Crystal	Space group	System	Functional	Remark	Surface energy per unit area [J m⁻²]
La2PdCuGe2	#187	(11-20) slab, 4.3 Å slab	LDA	doubtful: it includes the strain energy of another functional's geometry	1.3
Pt8PdAl2	#12	(001) slab, 11.9 Å slab	EAM (force field)	-	2.0